Simulation summary

When BaPb5 (space group P6/mmm) is calculated with r2SCAN+rVV10, the magnetic moment is 0.00 μ_B/atom.
When K2Cr5O10 (space group C2/m) is calculated with r2SCAN+U, the magnetic moment is 0.71 μ_B/atom.